First-principles data

Ga5 Pt1 Sc3 (space group P-62m, no. 189) was studied in MACE-MPA-0 (machine-learned potential), where its lowest optical phonon frequency at Γ (imaginary shown as negative) equals 75.86 cm-1. Ga6Al2P5Sb3 (space group R3m) was studied in PET-OMAD-S (machine-learned potential), where its lowest optical phonon frequency at Γ (imaginary shown as negative) equals 29.32 cm-1. Co1 Ni2 Ru5 (space group I4/mmm, no. 139) was studied in PET-OMat-S (machine-learned potential), where its lowest optical phonon frequency at Γ (imaginary shown as negative) equals 72.88 cm-1. In4AlP5 (space group I-4m2) was studied in GFN1-xTB (tight binding), where its lowest optical phonon frequency at Γ (imaginary shown as negative) equals 47.59 cm-1. Within PET-MAD-S 1.6+D3(BJ) (machine-learned potential), C2H6Cl2SO (space group P21, no. 4) (under 4 GPa pressure) is found to have a lowest optical phonon frequency at Γ (imaginary shown as negative) of 50.97 cm-1. HfTa3O6 (space group R-3) was studied in PET-OMat-S (machine-learned potential), where its lowest optical phonon frequency at Γ (imaginary shown as negative) equals 92.05 cm-1. Hf1 Mg1 O6 Sc2 (space group R-3, no. 148) was studied in PBEsol, where its lowest optical phonon frequency at Γ (imaginary shown as negative) equals 134.6 cm-1, its average ε_∞ equals 4.145, its long-wavelength index of refraction (isotropic average) equals 2.036 and its Δn (n_e − n_o) equals -0.349. F3 Kr1 (space group P21/c, no. 14) was studied in rVV10, where its lowest optical phonon frequency at Γ (imaginary shown as negative) equals 32.63 cm-1.